Simulation summary

HSE06 gives BaPbTeO6 (space group P312) an E_form of -1.55 eV/atom. SCAN predicts that TaIrAgAl (space group F-43m) (remark: doubtful: it includes the strain energy of another functional's geometry) has an E_form of -0.39 eV/atom. HSE06 gives CoNiAl2 (space group Fm-3m) an E_form of -0.70 eV/atom. PBEsol+SOC gives V2N (space group I41/amd) an E_form of -1.00 eV/atom. As measured, V2N (P-31m) has a formation enthalpy of -264.5 kJ/mol (298 K).